Calculated properties

Calculations on SiH4(ads) → SiH3(ads) + H(ads) on Me-amd-precovered (3.2 nm⁻²) Co/Si-terminated CoSi(100) (1.56 nm² cell, Me-amd: N,N'-dimethylacetamidinate) with harmonic transition-state theory on r2SCAN+rVV10//rev-vdW-DF2 (remark: the same calculation in rev-vdW-DF2 missed its lab check on clean surfaces' barriers; it may split as it lands; the layer has a lower arrangement that the search missed; the slab's lower magnetic state isn't used) yield a log10 of the forward rate constant in s⁻¹ (200 °C) of 9.5, a log10 of the forward rate constant in s⁻¹ (300 °C) of 10.2 and a log10 of the forward rate constant in s⁻¹ (400 °C) of 10.7. With r2SCAN with half a core hole, we obtain for an O atom (of a hydroxyl; neighbours Zn at 2.03 Å (which has 4 O), Zn at 2.08 Å (4 O), Zn at 2.10 Å (4 O); H at 0.966 Å; 0.97 Å from the defect) at interstitial H (charge +1; as a hydroxyl; nearest metals Zn at 2.7 Å, Zn at 2.7 Å, Zn at 2.7 Å, Zn at 3.5 Å and In at 3.8 Å) in low-density amorphous InGaZnO4 (5.24 g/cm³) (remark: such values missed their lab check; a learned potential made the glass) a shift of the onset of the O K-edge absorption (relative to the same atom without the defect) of 2.92 eV and a shift of the centroid of the O K-edge absorption (relative to the same atom without the defect) of 1.64 eV. With r2SCAN, we obtain for a Ga atom (bonded to 4 O; 3.54 Å from the defect) at interstitial H (charge -1; as a hydroxyl; nearest metals Zn at 2.4 Å, Ga at 2.4 Å, Ga at 2.4 Å, Zn at 2.5 Å and Ga at 2.6 Å) in amorphous gallium zinc oxide with an atomic Ga:Zn ratio of 2:1 (remark: such values missed their lab check; a learned potential made the glass; metals trap two of the electrons; includes a lasting rearrangement of the glass; the sign means little, as η is near 1) a quadrupole coupling C_Q of ⁷¹Ga of 13.9 MHz and a field-gradient asymmetry η of 0.91. With DD-PBE0 on HSE06 geometries, we obtain for the point defect Se_{N} in beta-silicon nitride (net charge +2, electron spin 1/2, host N site with 3 bonds to Si averaging 1.73 Å, symmetry close to C_3h) a net spin on all the N atoms of 0.46 electrons, a net spin on all the Se atoms of 0.53 electrons and a net spin on all the Si atoms of 0.01 electrons. Calculations on B on Si's site with added H near the interface of pseudomorphic Si0.75Ge0.25 on Si(001) (0.7 Å into the Si from interface 1) with TASK (remark: one site in one model; one charge is only metastable; the passivant doesn't stay bonded at the defect; the same calculation in HSE06 missed its lab check) yield a transition level above valence band of Si0.75Ge0.25 (0/-1) of 1.67 eV and a transition level above valence band of Si0.75Ge0.25 (0/-2) of 1.01 eV. Calculations on the Rh(211) surface step N2H4(a) → NH2NH(a) + H(a) (1.7 MeCp/nm² preadsorbed) (surface cell area 1.78 nm²) with optB88-vdW//rev-vdW-DF2 (remark: the same calculation in rev-vdW-DF2 missed its lab check on clean surfaces' barriers; the layer has a lower arrangement that the search missed) yield an activation barrier from the adsorbed reactant of 0.71 eV and a reverse activation barrier from the separately adsorbed products of 1.16 eV. Calculations on the recoil ejection of MoBr from the surface of initially adsorbate-free Mo(110) slab with Br added at an areal density of 3.6 nm⁻² (kick along the outward normal to the group MoBr as a whole with ligands that it shared with its neighbours, which has 10 Mo-Mo and 2 Br-Mo bonds to the surface and whose Mo lies 2.07 Å below the highest atom, 0.84 nm² cell at 0 K) with r2SCAN molecular dynamics (remark: not checked against measurements) yield an outward kinetic energy left to the MoBr once it has escaped (estimated after a recoil of 9.744 eV) of 0.08 eV, an outward kinetic energy left to the MoBr once it has escaped (estimated after a recoil of 10.28 eV) of 0.58 eV and an outward kinetic energy left to the MoBr once it has escaped (estimated after a recoil of 11.98 eV) of 2.40 eV. Calculations on a (001)-oriented LaNiO3/P4mm-PbZr0.5Ti0.5O3/LaNiO3 heterostructure with LaO-terminated electrodes under short-circuit boundary conditions (17 cation monolayers, terminated by (Zr,Ti)O2 planes, ordered alloy, strained cubic perovskite LaNiO3 fitted to the film, sharp single-domain model) with spin-polarized r2SCAN+rVV10 on geometries relaxed without spin (remark: the same calculation in r2SCAN+rVV10 missed its lab check; the electrode is strained by up to 5.1%; sensitive to spin; carriers spilled into the film in r2SCAN+rVV10, so barriers and fields reflect a pinned band edge, not the interface; includes any change in the interface's bonding) yield a change in the electron barrier on polarization switching (pointing away from the electrode minus toward it) of 1.96 eV. With r2SCAN ΔSCF on r2SCAN+rVV10 geometries, we obtain for an N atom (bonded to 2 C and Si) of intact adsorbed SiH(NMe2)3 on fluorinated m-HfO2(-111) at a coverage of 18.3 F atoms nm⁻² (θ = 0.76 nm⁻²) (remark: not checked against measurements; the surface is metastable, as it has a lower form; a bond of the surface opens) a core-level N 1s binding-energy shift (relative to N bonded to 2 C and Si in gaseous SiH(NMe2)3) of 2.96 eV, an initial-state part of the N 1s shift (relative to N bonded to 2 C and Si in gaseous SiH(NMe2)3) of 3.74 eV and a final-state (screening) part of the N 1s shift (relative to N bonded to 2 C and Si in gaseous SiH(NMe2)3) of -0.78 eV. Calculations on interstitial H in amorphous In-Hf oxide (In:Hf = 5:1) (mean over sites, Fermi level at the conduction band minimum, against ½H2) with HISS (remark: a learned potential made the glass; not checked against measurements) yield a formation energy (charge +1) of -0.37 eV and a formation energy (charge -1, counting only the hydride at -1) of 0.72 eV. Calculations on the protonolysis reaction Ta(CH3)3(OH)Cl(g) + H2O(g) → Ta(CH3)3(OH)2(g) + HCl(g) with transition-state theory with Eckart tunneling on r2SCAN-D4//ωB97X-D3(BJ) (remark: the same calculation in ωB97M-V missed its lab check on rates) yield a log10 of the rate constant in cm³ molecule⁻¹ s⁻¹ (100 °C, high-pressure limit) of -16.6, a log10 of the rate constant in cm³ molecule⁻¹ s⁻¹ (200 °C, high-pressure limit) of -15.9, a log10 of the rate constant in cm³ molecule⁻¹ s⁻¹ (300 °C, high-pressure limit) of -15.4 and a log10 of the rate constant in cm³ molecule⁻¹ s⁻¹ (400 °C, high-pressure limit) of -15.0. With r2SCAN, we obtain for the V_{O}–Si_{Y} complex in cubic yttria in #206 (charge +2, C1 symmetry, local vibrational mode: the 4th highest of 4, mostly of atoms other than the defect's Si) (remark: its lab check passed, but had no case like this) an isotope shift of the harmonic wavenumber (³⁰Si in place of ²⁸Si at the defect's Si) of -2.6 cm-1. With RPBE//r2SCAN+rVV10, we obtain for the reaction Si-H* + Ta(OEt)5 → Si-Ta(OEt)4* + EtOH (ligand exchange on a hydrogen-ended surface) on Si(100)-(2×1):H (one H per dimer atom) (1.18 nm² supercell) (remark: not checked against measurements) an adsorption energy before reaction (negative if bound) of 0.76 eV, a reaction energy (from the separated reactants to the separated products) of 1.30 eV, a reaction energy (from the separated reactants to the adsorbed products, before desorption) of 1.85 eV and a desorption energy of the gaseous product of -0.55 eV. With optB88-vdW on rev-vdW-DF2 geometries, we obtain for an ordered monolayer of the phosphonic acid C8H19O3P (R-PO(OH)2 → RPO3H* + H*, R = octyl, H* on a surface anion) on clean monoclinic ZrO2(001) (remark: not checked against measurements; the surface may rebuild to a lower form; a small difference, which magnifies errors; at one density or more, protons moved, so the layer isn't quite the equation's product; at one density or more, includes a rearrangement of the surface) a reaction energy per added molecule (on going from 2.48 to 3.73 per nm², negative if favourable) of -3.8 eV. With r2SCAN+rVV10, we obtain for the band of the symmetric C-H stretch of CH3 bonded to N (one mode per cell) at the reacting site before the step O-Hf(NEtMe)(OH)2* + H2O → O-Hf(OH)3* + HNEtMe (earlier: Hf(NEtMe)4 binds at O-H and loses NEtMe as HNEtMe, then H2O replaces the grafted group's NEtMe with OH, releasing HNEtMe (twice)) on (101)-oriented alpha-cristobalite SiO2 with 4.9 Q3 Si-OH surface sites per nm² (cell area 1.6 nm²) (remark: such values missed their lab check in r2SCAN+rVV10) a harmonic wavenumber of 2950 cm-1, an anharmonic wavenumber (Morse estimate) of 2820 cm-1 and a harmonic wavenumber with D in place of H of 2118 cm-1. With PBEsol on r2SCAN+rVV10 geometries, we obtain for substitutional Mg_Ti at the 180° domain boundary on (100) in tetragonal BaTiO3 (a, b lattice-matched to SrTiO3, defect charge -2 e, position (0.5, 0.5, 0.5) in fractions of the non-polar parent unit cell, 1 defect/65 Å² of domain wall) (remark: not checked against measurements; the defect partly reverses its neighbours; uncorrected for its images' field, which can attract the wall) a binding energy to the wall (positive if they attract) of 0.034 eV and a size of its energy difference between the two domains of 0.000 eV. With r2SCAN, we obtain for Ni substituted on the Al sublattice at the Al-terminated θ-CuAl2(001) ‖ O-terminated α-quartz SiO2(0001) coincidence interface (1 solute per 1.08 nm², 3:5 surface unit cell match, twist angle 15°, SiO2 strain 3.5% and -0.4%) (remark: not checked against measurements; an idealized interface, with no sites tried inside the SiO2; the partner has distorted; may depend strongly on the coverage; the conductor would break within itself first; the fracture surfaces are metastable; the bare oxygen-rich face may have a lower form) a free-surface segregation energy from a substitutional site in bulk CuAl2 (negative if bound) (solute on the CuAl2 fracture surface) of -0.42 eV. Calculations on NH2NH* on Ru(10-15) bearing 2.4 pre-adsorbed N,N′-dimethylacetamidinate (Me-amd) ligands per nm² (1.69 nm² cell, Me-amd: N,N'-dimethylacetamidinate) with RPBE//rev-vdW-DF2 (remark: the same calculation in rev-vdW-DF2 missed its lab check on clean surfaces) yield a formation energy (against NH3(g) and H2(g)) of 2.43 eV. Calculations on the point defect Co_{Ga} in ordered Ga0.5Al0.5Sb in #115 (atomically ordered alloy) with HSE06 (remark: spin-orbit coupling matters here, and is left out; may be too deep; less sure for a partly filled d or f shell; this method missed its lab check) yield a transition level above valence band (0/-1) of 0.08 eV and a transition level below conduction band (0/-1) of 1.01 eV. Calculations on a near-interface Ge vacancy in GeO2/Ge(001) (0.1 Å into the amorphous GeO2 from interface 2, at a site bonded to 1 Ge + 3 O, Fermi level at the VBM of Ge, against Ge) with HISS (remark: one site in one model; the defect moves or rebonds away from this site; not checked against measurements) yield a formation energy (charge -1) of 3.08 eV and a formation energy (charge -2) of 3.76 eV. Calculations on cation–anion co-doped tetragonal ZrO2 (P42/nmc) with Gd on 12.5% of cation sites and F on 6.25% of anion sites (cell and ions relaxed to zero stress, single Zr28Gd4O60F4 SQS cell) with PBEsol (remark: the same calculation in r2SCAN+rVV10 missed its lab check) yield an energy relative to the polar Pca21 phase of 8.9 meV per formula unit. With r2SCAN ΔSCF on r2SCAN+rVV10 geometries, we obtain for an F atom (bonded to 5 Mg of the surface) of reacted hexafluorobutadiene (split into C4F5 (on Mg and O) and F (on Mg)) on bare MgO(100) (coverage 0.71 per nm²) (remark: not checked against measurements; other products may be lower) a core-level F 1s binding-energy shift (relative to F bonded to C in gaseous C4F6, F-C 1.31 Å) of -4.43 eV, an initial-state part of the F 1s shift (relative to F bonded to C in gaseous C4F6, F-C 1.31 Å) of -2.89 eV and a final-state (screening) part of the F 1s shift (relative to F bonded to C in gaseous C4F6, F-C 1.31 Å) of -1.54 eV. Calculations on an In atom (bonded to 5 O; to 6 O without the defect; 2.63 Å from the defect) at an O vacancy holding one H (charge +1; as H on metal; the missing O was bonded to 3 In; nearest metals In at 2.1 Å, In at 2.2 Å, In at 2.6 Å, Ga at 2.7 Å and Ga at 3.2 Å) in amorphous indium gallium zinc oxide with an atomic ratio of In:Ga:Zn = 2:1:3 with LAK on r2SCAN geometries (remark: such values missed their lab check, which had only other elements; a learned potential made the glass) yield a quadrupole coupling C_Q of ¹¹⁵In of 265 MHz. With HISS, we obtain for interstitial O near the interface of orthorhombic Hf0.5Zr0.5O2(100) on amorphous SiO2 (3.0 Å into the orthorhombic Hf0.5Zr0.5O2 from interface 2, bonded to 1 Hf + 2 Zr at charge +1, bonded to 1 Hf + 2 Zr at charge -2, Fermi level at the VBM of orthorhombic Hf0.5Zr0.5O2, against O2 molecules) (remark: one site in one model; the defect moves or rebonds away from this site; not checked against measurements) a formation energy (charge 0) of 1.24 eV. Calculations on the TiBr4 adsorbate on a C54-type TiSi2(111) slab with Si termination and 8.8 preadsorbed CH3 per nm² (surface cell area 1.36 nm²) with optB88-vdW//rev-vdW-DF2 (remark: the same calculation in rev-vdW-DF2 missed its lab check on clean surfaces; the surface itself rearranges; may include a further rebuilding of the surface) yield an adsorption energy (negative if bound) of -0.68 eV. Calculations on an O atom (neighbours Ga at 1.81 Å (which has 3 O), Zn at 1.93 Å (4 O), Zn at 1.98 Å (4 O); 2.87 Å from the defect) at an O vacancy holding one H (charge +1; as H on metal; the missing O was bonded to 1 Ga and 3 Zn; nearest metals Zn at 1.9 Å, Ga at 2.0 Å, Zn at 2.0 Å, Zn at 2.4 Å and Zn at 3.1 Å) in amorphous gallium zinc oxide with an atomic Ga:Zn ratio of 1:5 with HSE06 ΔSCF on r2SCAN geometries (remark: not checked against measurements; a learned potential made the glass; without the cell's charged background, about 0.2 eV higher per unit of positive charge) yield a core-level O 1s binding-energy shift (relative to its element's mean in the defect-free film) of -0.55 eV. With DD-PBE0, we obtain for interstitial O in amorphous Ga-Zn oxide (Ga:Zn = 1:2) (at a site where it rests at charge 0 as a peroxide ion, with O bonded to Ga at 1.86 Å, Zn at 2.09 Å, and O bonded to Zn at 1.91 Å, Zn at 2.12 Å, Fermi level at the conduction band minimum, against ½O2) (remark: a learned potential made the glass; not checked against measurements, and a related check on crystals missed; a single hole may be bound too weakly; one site in one model; includes a lasting rearrangement of the glass; a lower form of another sort isn't counted) a formation energy (charge -1) of -0.29 eV. Calculations on near-interface Zn_Si in an a-SiO2/a-InGaZnO4 stack (site in the amorphous SiO2 film, 0.5 Å off interface 2, CN = 4 (O)) with HSE06 (remark: one site in one model) yield a net spin moment (charge state -2) of 0.00 μB, a length of the Zn atom's shortest bond, to O (charge state -2) of 1.869 Å and an intrinsic atomic orbital (IAO) charge of the Zn atom (charge state -2) of 1.52 e. With r2SCAN on r2SCAN+rVV10 geometries, we obtain for reacted ZrCl4 (split into Cl3HOZr (with OH from the slab, on O) and Cl (on Ge)) on Ge(100)-(2×1), with one OH and one H on each dimer, and every OH on the same side of the row (coverage 0.78 per nm²) (remark: other products may be lower) a shift of the vacuum level by the adsorbate (relative to the adsorbate-free surface) of 0.96 eV. Calculations on a surface O atom (bonded to 2 Zn, and to Ga of the adsorbate; 0.2 Å above the adsorbate-free surface's top heavy atom) beside the adsorbed product of the step O-H* + GaCl3 → O-GaCl2* + HCl on hydroxylated wurtzite ZnO(0001), with 5.6 bridging OH per nm² (coverage 0.92 per nm²) with HSE06 ΔSCF on r2SCAN+rVV10 geometries (remark: its lab check passed, but had no case like this; the slab has an unscreened polarization field; the slab's own field lowers the top's lines by roughly 0.2 eV against the substrate's; the product may have lower forms) yield a core-level O 1s binding energy (from the vacuum level of the adsorbate-free surface, calibrated to one measured line) of 532.72 eV and a core-level O 1s binding-energy shift (relative to the substrate's own line) of -0.40 eV. With binary-encounter-Bethe (BEB) theory on G0W0 levels//ωB97X-D3(BJ), we obtain for gaseous SiF3(OH) (name: trifluoro(hydroxy)silane) (remark: not checked against measurements) an electron-impact ionization rate coefficient (Maxwellian electrons, kT = 2 eV) of 1.6e-17 m³/s, an electron-impact ionization rate coefficient (Maxwellian electrons, kT = 3 eV) of 2.9e-16 m³/s, an electron-impact ionization rate coefficient (Maxwellian electrons, kT = 5 eV) of 3.5e-15 m³/s and an electron-impact ionization rate coefficient (Maxwellian electrons, kT = 10 eV) of 3e-14 m³/s. Calculations on gaseous InBr (name: indium monobromide) with G0W0@ωB97X-D3(BJ)//ωB97X-D3(BJ) (remark: not checked against measurements) yield a binding energy of occupied level 2 (counted from the highest, with levels of like energy grouped) of 10.1 eV, a binding energy of occupied level 3 (counted from the highest, with levels of like energy grouped) of 12.9 eV, a binding energy of occupied level 4 (counted from the highest, with levels of like energy grouped) of 22.9 eV, a binding energy of occupied level 5 (counted from the highest, with levels of like energy grouped) of 24.7 eV and a binding energy of occupied level 6 (counted from the highest, with levels of like energy grouped) of 25.1 eV.